First-principles data

When O5 Ta2 Zn1 in No. 65 is calculated with DFT-r2SCAN, the ΔE$_f$ is -2.66 eV/atom.

When N2 O1 Ti2 in No. 45 is calculated with r2SCANh, the ΔE$_f$ is -2.18 eV/atom.

When Ag1 C1 Pt1 in No. 147 is calculated with DFT-r2SCAN, the ΔE$_f$ is 0.15 eV/atom.

When Ge1 Mn1 S3 in No. 2 is calculated with r2SCAN+rVV10, the ΔE$_f$ is -0.64 eV/atom.

When Sc2WO5 in P21/c is calculated with DFT-r2SCAN, the ΔE$_f$ is -3.14 eV/atom.

We ran DFT-r2SCAN on Cu1 Mn3 Ta2 in No. 194 and found that its ΔE$_f$ is -0.03 eV/atom.

When HfSn3O5 in P21/c is calculated with r2SCAN+rVV10, the ΔE$_f$ is -2.23 eV/atom.

When silver indium selenide in No. 33 is calculated with r2SCAN+rVV10, the ΔE$_f$ is -0.50 eV/atom. Experiment gives AgInSe2 (I-42d) a formation enthalpy of -241.8 kJ/mol.